At the B2GP-PLYP-D3(BJ)//ωB97X-D3(BJ) level, the gas-phase dissociative ionization e⁻ + iPrNH2 → CH3CH(CH2)NH2⁺ (rearranged) + H + 2 e⁻ (parent molecule: isopropylamine) (remark: this method's mean absolute error is over its lab check's limit) shows a 0 K thermochemical threshold energy of 8.96 eV. At the r2SCAN-D4//ωB97X-D3(BJ) level, gas-phase dissociative attachment (e + Si(NC$_4$H$_8$) → NC$_4$H$_8$ + Si⁻) (ligand: pyrrolidino) (remark: not checked against measurements) shows a 0 K thermochemical threshold energy of 2.20 eV. According to ωB97M-V//ωB97X-D3(BJ), the gas-phase ion-pair formation e⁻ + SeH(tBu) → Se(tBu)⁺ + H⁻ + e⁻ (remark: not checked against measurements) has a 0 K thermochemical threshold energy of 10.83 eV. According to r2SCAN-D4//ωB97X-D3(BJ), the gas-phase dissociative ionization e⁻ + HfMeF3 → HfMeF2⁺ + F + 2 e⁻ (remark: not checked against measurements) has a 0 K thermochemical threshold energy of 14.37 eV. At the B2GP-PLYP-D3(BJ)//ωB97X-D3(BJ) level, the gas-phase ion-pair formation e⁻ + GaMeEt → GaMe⁺ + C2H5⁻ + e⁻ (remark: not checked against measurements) shows a 0 K thermochemical threshold energy of 9.30 eV. According to B2GP-PLYP-D3(BJ)//ωB97X-D3(BJ), the gas-phase dissociative electron attachment e⁻ + MoMeCl5 → MoCl5 + CH3⁻ (remark: not checked against measurements) has a 0 K thermochemical threshold energy of 0.66 eV. According to B2GP-PLYP-D3(BJ)//ωB97X-D3(BJ), the gas-phase dissociative electron attachment e⁻ + AgCl(CO) → Ag(CO) + Cl⁻ (remark: not checked against measurements) has a 0 K thermochemical threshold energy of 0.69 eV. According to PBE0-D3(BJ)//ωB97X-D3(BJ), the gas-phase dissociative electron attachment e⁻ + YH(vinyl)2 → Y(vinyl)2 + H⁻ (remark: not checked against measurements) has a 0 K thermochemical threshold energy of 2.37 eV. At the B2GP-PLYP-D3(BJ)//ωB97X-D3(BJ) level, the gas-phase ion-pair dissociation e⁻ + HfH$_2$F → HfHF⁺ + H⁻ + e⁻ (remark: not checked against measurements; a structure keeps a stray imaginary mode) shows a 0 K thermochemical threshold energy of 9.78 eV. According to B2GP-PLYP-D3(BJ)//ωB97X-D3(BJ), the gas-phase dissociative electron attachment e⁻ + Ti(NH2)(NMe2) → Ti(NMe2) + NH2⁻ (remark: not checked against measurements; a structure keeps a stray imaginary mode; a ground state's spin is unsure) has a 0 K thermochemical threshold energy of 3.46 eV. At the B2GP-PLYP-D3(BJ)//ωB97X-D3(BJ) level, the gas-phase dissociative electron attachment e⁻ + IrMeCl → IrCl + CH3⁻ (remark: not checked against measurements; a ground state's spin is unsure) shows a 0 K thermochemical threshold energy of 2.73 eV. According to B2GP-PLYP-D3(BJ)//ωB97X-D3(BJ), the gas-phase dissociative electron attachment e⁻ + SbEt → Sb⁻ + C2H5 (remark: not checked against measurements) has a 0 K thermochemical threshold energy of 0.92 eV. According to B2GP-PLYP-D3(BJ)//ωB97X-D3(BJ), the gas-phase dissociative electron attachment e⁻ + Ti(allyl)Cl3 → Ti(allyl)Cl2 + Cl⁻ (remark: not checked against measurements) has a 0 K thermochemical threshold energy of 0.20 eV. According to B2GP-PLYP-D3(BJ)//ωB97X-D3(BJ), e + AlH(NH$_3$) → NH$_3$ + AlH+ + 2e (dissociative ionization, gas phase) (remark: not checked against measurements) has a 0 K thermochemical threshold energy of 8.60 eV. At the B2GP-PLYP-D3(BJ)//ωB97X-D3(BJ) level, the gas-phase dissociative ionization e⁻ + GaMe2(CH2SiMe3) → GaMe2⁺ + CH2SiMe3 + 2 e⁻ (remark: not checked against measurements) shows a 0 K thermochemical threshold energy of 9.19 eV. At the r2SCAN-D4//ωB97X-D3(BJ) level, the gas-phase dissociative electron attachment e⁻ + Ta(SiMe3)Cl4 → TaCl4⁻ + SiMe3 (remark: not checked against measurements; a ground state's spin is unsure) shows a 0 K thermochemical threshold energy of 0.29 eV. At the ωB97M-V//ωB97X-D3(BJ) level, the GeH$_2$⁻ + PH$_3$ channel of dissociative attachment to GeH$_2$(PH$_3$) in the gas phase (remark: not checked against measurements) shows a 0 K thermochemical threshold energy of -0.26 eV. At the B2GP-PLYP-D3(BJ)//ωB97X-D3(BJ) level, the electron-induced fragmentation of a free W(NH$_2$) molecule into a singly charged tungsten cation, neutral NH$_2$ and 2 outgoing electrons (remark: not checked against measurements; a ground state's spin is unsure) shows a 0 K thermochemical threshold energy of 11.49 eV. At the B2GP-PLYP-D3(BJ)//ωB97X-D3(BJ) level, the gas-phase dissociative ionization e⁻ + SnMe3(NHMe) → SnMe3 + NHMe⁺ (rearranged) + 2 e⁻ (remark: not checked against measurements) shows a 0 K thermochemical threshold energy of 8.93 eV. At the B2GP-PLYP-D3(BJ)//ωB97X-D3(BJ) level, the gas-phase dissociative ionization e⁻ + 4-MeC6H4NH2 → C6H6N⁺ (SMILES Nc1cc[c]cc1) + CH3 + 2 e⁻ (parent molecule: 4-methylaniline) (remark: this method's mean absolute error is over its lab check's limit) shows a 0 K thermochemical threshold energy of 12.06 eV. At the ωB97M-V//ωB97X-D3(BJ) level, the gas-phase dissociative electron attachment e⁻ + SnF → Sn + F⁻ (remark: not checked against measurements; an atom's spin-orbit lowering may be too small) shows a 0 K thermochemical threshold energy of 1.59 eV. At the ωB97M-V//ωB97X-D3(BJ) level, the gas-phase dissociative ionization e⁻ + RuMeCl2 → RuCl2 + CH3⁺ + 2 e⁻ (remark: not checked against measurements) shows a 0 K thermochemical threshold energy of 11.58 eV. At the r2SCAN-D4//ωB97X-D3(BJ) level, the gas-phase dissociative ionization e⁻ + P(OEt) → P⁺ + OEt + 2 e⁻ (remark: not checked against measurements; a structure keeps a stray imaginary mode) shows a 0 K thermochemical threshold energy of 13.80 eV. According to PBE0-D3(BJ)//ωB97X-D3(BJ), the gas-phase ion-pair formation e⁻ + InF3(SMe2) → InF3⁻ + Me2S⁺ + e⁻ (remark: not checked against measurements) has a 0 K thermochemical threshold energy of 7.26 eV.